{"compound": "GaCr3HfSe8", "space_group": "R3m", "method": "r²SCAN and PBEsol+U", "maximum squared thickness-shear coupling factor [%]": 0.4, "max. e31,f (clamped film) [C/m2]": 0.19, "largest piezoelectric energy harvesting (PEH) figure of merit [GPa]": 0.28}
{"compound": "double perovskite Ba2ScNbO6", "space_group": "Fm-3m", "method": "DFT-HSE06", "high-frequency dielectric constant": 4.45, "refractive index (RI)": 2.11, "double refraction": 0.000, "below-bandgap Fresnel reflectance": 0.127, "electronic polarizability [Å³ per formula unit]": 17.8}